DFT-PBEsol predicts that InAlO3 [R3c, rhombohedral] has an elastic modulus C33 of 251.0 GPa, an elastic modulus C44 of 93.66 GPa, a Poisson's ratio from the Hill-averaged bulk and shear moduli of 0.263, an isotropic aggregate VP of 7.165 km/s, a polycrystalline transverse sound velocity of 4.061 km/s and a Debye characteristic temperature from elastic data of 619.7 K.
DFT-PBEsol predicts that N at the O position (site 4 of 4) in ZnSiO3 [Imm2, orthorhombic] (16.7% N-doped) has a net μ_spin per cell of 1 Bohr magnetons and a maximum local spin moment of 0.460 Bohr magnetons.
PET-OMAD-S (machine-learned potential) gives the (100) surface of AuCu2Sn [Ama2] (8.7 Å film) a surface energy per unit area of 0.98 J/m2.
rev-vdW-DF2 gives YCN [C2/m, monoclinic] a calculated band gap of 0.69 eV.
GFN1-xTB (tight binding) gives ordered AlP0.5As0.5 [P3m1, trigonal] a mean atomic volume of 21.4 A^3/atom.
DFT-PBE predicts that a (101)-oriented surface of L10 TiGa (9.1 Å thick layer) has an electronic DOS in a window of about ±0.2 eV centered on the Fermi energy of 1.064 states/eV per atom.
DFT-PBE predicts that Nb at the Hf position (15-fold site) in Hf5Si3 [P63/mcm, hexagonal] (10% Nb-doped) has a unit cell dimension a of 7.872 Å, a unit-cell edge length c of 5.487 Å, a mean distance between the dopant and its 15 nearest neighbours of 3.161 Å and a change in average atomic volume of -1.114 %.
SevenNet-l3i5 (machine-learned potential) gives RuCoGeSi [P21, monoclinic] an arithmetic mean of the Voigt and Reuss shear moduli of 50.28 GPa, a modulus of elasticity (Hill average) of 138.6 GPa, a Poisson's ratio from the Hill-averaged bulk and shear moduli of 0.378, an isotropic aggregate VP of 5.550 km/s, a polycrystalline transverse sound velocity of 2.455 km/s and a Debye characteristic temperature from elastic data of 351.1 K.
HSE03 predicts that Mg2AlN2I [I-4m2] has a calculated width of the largest electronic gap close to EF of 2.731 eV and a calculated HOMO-LUMO gap of 2.731 eV.
DFT-PBE predicts that the (11-20) surface of NaNbO2 [P63/mmc] (6.0 Å film) has a WF of 2.64 eV.
PET-OMat-S (machine-learned potential) gives LaPd5 [P6/mmm, hexagonal] an E_form of -0.58 eV atom⁻¹.
HSE06@PBE predicts that a (111)-oriented surface of Li2O [Fm-3m, cubic] (5.3 Å thick layer) has an ionization energy of 5.15 eV.
rev-vdW-DF2 predicts that ordered Si0.5Ge0.25Sn0.25 [Cm, monoclinic] has an E_form of 0.13 eV atom⁻¹.
DFT-PBE predicts that a neutral vanadium vacancy defect (4-fold site) in TaNbV2O10 [Pm, monoclinic] (vs. pure elements, 28 atoms/cell) has a ΔEf of 12.66 eV.
DFT-PBEsol gives NbZrN2 [P-6m2] an E_form of -1.58 eV atom⁻¹.
DFT-r2SCAN predicts that Ni at the Li position in Li2CoTiO4 [C2/m, monoclinic] (25% Ni-doped) has a net μ_spin per cell of 7 Bohr magnetons and a maximum local spin moment of 2.363 Bohr magnetons.
PET-MAD-S 1.6+D3(BJ) (machine-learned potential) gives BiSb3S3Te3 [Cm, monoclinic] (remark: without LO-TO splitting) a highest-frequency Γ mode without LO–TO splitting of 313 cm⁻¹.
r2SCAN+rVV10 gives Sn2PtS3Se3 [Cm, monoclinic] a unit cell dimension a of 19.11 Å, a unit-cell parameter b of 3.703 Å, a unit-cell edge length c of 5.901 Å, a mass density of 6.088 g cm⁻³, a mean NN distance of 2.519 Å and a conventional unit-cell parameter β of 90.04 deg.
PBE+D3(BJ) predicts that a sheet of MoSeTe [P63mc, hexagonal] (number of layers: 1) has a mean NN distance of 2.596 Å, a thickness d from the bottommost to the topmost atom of 3.494 Å and a unit cell dimension a of 3.387 Å.
GFN1-xTB (tight binding) gives HfTiSi8C10 [Cm] a mean atomic volume of 11.7 A^3/atom.
DFT-r2SCAN gives a (110)-oriented surface of MnAu4 [I4/m, tetragonal] (13.7 Å thick layer) (remark: doubtful: it includes the strain energy of another functional's geometry) a surface energy per unit area of 1.16 J/m2.
PET-MAD-S 1.6 (machine-learned potential) predicts that In at the Si position (site 3 of 4) in ordered Ba0.75Sr0.25Si2 [C2/m, monoclinic] (sublattice concentration 1/24) has a substitution energy of -0.09 eV.
rev-vdW-DF2 gives a sheet of 1T-HfSe2 [P-3m1] (1 layer) an ionization energy of 5.65 eV.
DFT-PBEsol gives a (0001) film of WSi2 (about 9 Å thick, with Ta for the outermost W) a mean NN distance of 2.535 Å, a thickness d from the bottommost to the topmost atom of 6.718 Å and a nearest-neighbour distance from a substitution site to the rest of the slab of 2.512 Å.
DFT (LDA) gives a sheet of ZrTiP2Cl2 [Pmm2, orthorhombic] (2 ML) (remark: doubtful) a WF of 5.78 eV.
DFT (LDA) predicts that a neutral P vacancy defect (next to 4 In) in In3GaP3As [R3m, rhombohedral] (vs. pure elements, 32 atoms/cell) (remark: doubtful: it includes the strain energy of another functional's geometry) has a ΔEf of 2.38 eV.
DFT (LDA) predicts that TaNBr [P3m1] has a mean atomic volume of 16.4 A^3/atom.
PBE+D3(BJ) predicts that a (100)-oriented surface of ordered In0.5Al0.5N [Pna21, orthorhombic] (5.8 Å thick layer) has an ionization energy of 5.26 eV.
HSE06@PBE gives the (100) surface of Te8S [C2] (14.7 Å film) a calculated smallest direct gap of 0.925 eV.
DFT (LDA) predicts that TiNiGe [Pnma, orthorhombic] (remark: doubtful: it includes the strain energy of another functional's geometry) has an E_form of -0.76 eV atom⁻¹.
DFT (LDA) predicts that ordered NbSe1.5Te0.5 [P3m1, trigonal] (ε_biaxial = +1%, strain plane (0001)) (remark: doubtful) has an electronic DOS in a window of about ±0.4 eV centered on the Fermi energy of 0.737 states/eV per atom.
DFT-PBE gives Ta at the W position (site 2 of 3) in ordered W0.75Mo0.25O3 [P4mm, tetragonal] (sublattice concentration 1/6) a unit cell dimension a of 5.377 Å, a unit-cell edge length c of 8.026 Å, a mean distance between the dopant and its 5 nearest neighbours of 1.939 Å and a change in average atomic volume of 0.798 %.